Crystal & Space group & Case & experiment & Theory & Remark & Result \\
\hline
CaYNi2As2 & P-3m1 & Zr_{Ca}, on 1 of 4 sublattice sites & - & r2SCAN+SOC & - & DOS within ~0.4 eV of E_F 0.446 states/eV per atom \\
LaNiRhSn2 & P4/nmm & (100) slab, slab thickness = 4.4 Å & - & r2SCAN & - & mean nearest-neighbour distance 2.613 angstrom; height difference between the highest and lowest nuclei in the film 3.131 angstrom; shortest interatomic contact 2.552 angstrom \\
TaRh8 & I4/mmm & - & - & N12 & - & DOS within ~0.2 eV of E_F 1.194 states/eV per atom \\
MgTa2Pd9 & P4/mmm & neutral Ta vacancy, 24-atom cell & - & PBEsol & - & DOS within ~0.4 eV of E_F 0.655 states/eV per atom \\
TiSi2 (titanium disilicide) & P3212 & Pb_{Ti}, on 1 of 9 sublattice sites & - & PBEsol & - & DOS within ~0.4 eV of E_F 0.403 states/eV per atom \\
Rh4Ni3Ge & I4/mmm & - & - & r2SCAN & - & magnetization M 0.6 μ_B/atom \\
TaNb2 & I4/mmm & (001) surface, 4.9 Å film & - & PBEsol & - & γ_surf 2.5 J/m² \\
YScTaNbO8 & P2 & - & - & SCAN & - & computed bandgap energy 4.1 eV \\
Ru6CoAg & P4/mmm & neutral Ag_{Co}, cell size N_atoms = 32 & - & r2SCAN & - & DOS within ~0.4 eV of E_F 1.290 states/eV per atom \\
BaPtBi3 & Pmn21 & - & - & vdW-DF3-opt2 & doubtful: it includes the strain energy of another functional's geometry & E_f -0.5 eV/atom \\
BaMgAgGa & R3m & - & - & mBEEF & - & DOS within ~0.4 eV of E_F 0.582 states/eV per atom \\
Y2Ga2Se & R-3m & (11-20) slab, slab thickness = 8.2 Å & - & r2SCAN & - & DOS within ~0.2 eV of E_F 0.454 states/eV per atom \\
LuTlS2 & R-3m & (11-20) surface, 5.8 Å film & - & r2SCAN & - & γ_surf 0.9 J/m² \\
MgHgTe2 & I-42d & (110) surface, 9.1 Å film & - & r2SCAN & - & computed smallest direct gap 1.841 eV \\
V2CrMn & Fm-3m & - & - & LDA & - & computed bandgap energy 0.0 eV \\
SrAuP & I41md & (100) slab, slab thickness = 8.5 Å & - & SG4 & - & vacuum work function 3.0 eV \\
VW5Mo6 & Immm & - & - & r2SCAN & - & DOS within ~0.4 eV of E_F 0.460 states/eV per atom \\
Zr2RuGa3 & P63/mmc & - & - & r2SCAN & - & computed bandgap energy 0.0 eV \\
HfTi5NbN7 & Imm2 & - & - & r2SCAN & - & E_f -1.8 eV/atom \\
Mo3S4 & R-3 & B substituting for S (4-fold site), 1 in 16 & - & r2SCAN & - & energy of substitution 3.3 eV \\
SrGa5 & P6/mmm & (11-20) slab, slab thickness = 4.6 Å & - & vdW-DF2 & - & vacuum work function 4.0 eV \\
IrZnIn2 & P63/mmc & - & - & HSE06 & - & computed bandgap energy 0.0 eV \\
Ga2AsSb & Pmn21 & (100) slab, slab thickness = 8.3 Å & bulk GaAs0.5Sb0.5 (alloy, F-43m): band gap 0.81 eV & PBEsol & - & computed smallest direct gap 0.853 eV \\
Co2Ni2Cu & - & slab model of the (10-10) surface, thickness t ≈ 8 Å (ordered-cell indices) & - & HSE06 & - & magnetization M 1.1 μ_B/atom \\
NbSn2Se5S & Cm & - & - & rVV10 & - & atomic volume 26 Å³/atom \\
CsTlO2 & R-3m & (11-20) surface, 7.1 Å film & - & HSE06 & - & computed bandgap energy 3.0 eV \\
MgCd4Se2Te3 & Cm & neutral Cd vacancy (next to 3 Se and 1 Te), 30-atom cell & - & PBEsol & doubtful: the moment doesn't fit the electron count, so bands are partly filled on this k-mesh & net magnetic moment of the simulation cell (spin only) 0.509 Bohr magnetons; maximum local spin moment 0.079 Bohr magnetons \\
Pt5GaP & P4/mmm & Pb_{Ga}, on 1 of 4 sublattice sites & - & r2SCAN & - & DOS within ~0.4 eV of E_F 0.227 states/eV per atom \\
PtNi3O6 & R3 & - & - & r2SCAN & - & maximum local spin moment 1.606 Bohr magnetons \\
Hf2VCN2 & P3m1 & Ti_{Hf} (next to 6 N), on 1 of 8 sublattice sites & - & r2SCAN+SOC & doubtful: the cells may differ in a second way, such as a distortion that only some of them made, so their differences needn't come from the stated change & energy of substitution -0.1 eV \\
1T-hafnium ditelluride & - & Sb_{Te}, on 1 of 18 sublattice sites & - & HSE06+D3(BJ) & - & energy of substitution 1.5 eV \\
V3Cr & P4/mmm & (110) slab, slab thickness = 6.2 Å & - & PET-OMat-S (machine-learned potential) & - & γ_surf 2.6 J/m² \\